Calculations on Ag3PS4 in No. 215 with GGA-PBEsol yield a formation energy of -0.15 eV per atom. With r²SCAN+SOC, we obtain for Nb6PtGa in Pm-3 a formation energy of -0.36 eV per atom. With PET-MAD-S 1.6 (machine-learned potential), we obtain for HfMoTi2N4 in Pmm2 a formation energy of -1.57 eV per atom. Calculations on SnGe12Si3 in P3m1 with r²SCAN yield a formation energy of 0.04 eV per atom. Calculations on TaAlRu3 in Cmcm with r²SCAN yield a formation energy of -0.47 eV per atom. Calculations on ZrSn2S3Se3 in P3m1 with LDA yield a formation energy of -0.81 eV per atom. With RPA@r²SCAN, we obtain for TiIrRhSn in No. 119 a formation energy of -0.75 eV per atom. With MACE-MPA-0 (machine-learned potential), we obtain for In2O3 in R3m a formation energy of -1.65 eV per atom. Experimentally, In2O3 (Ia-3) has a formation enthalpy of -930.9 kJ/mol (298 K). With TPSS, we obtain for LaZnIn2 in No. 123 (remark: doubtful: it includes the strain energy of another functional's geometry) a formation energy of -0.37 eV per atom. With PET-OMAD-S (machine-learned potential), we obtain for YLiS2 in P2/m a formation energy of -1.88 eV per atom. With HSE, we obtain for SnGeSeTe in No. 99 a formation energy of -0.21 eV per atom. Calculations on MoPt3 in No. 123 with optB88-vdW yield a formation energy of -0.27 eV per atom. With HSE, we obtain for Cd3Zn4Te7 in No. 160 a formation energy of -0.59 eV per atom. Calculations on Y2AlAg in No. 225 with PET-OMAD-S (machine-learned potential) yield a formation energy of -0.37 eV per atom. With PET-MAD-S 1.6 (machine-learned potential), we obtain for Rb5ClI4 in No. 71 a formation energy of -1.92 eV per atom. Calculations on Zn6TeS4Se in No. 8 with GGA-PBEsol yield a formation energy of -0.71 eV per atom.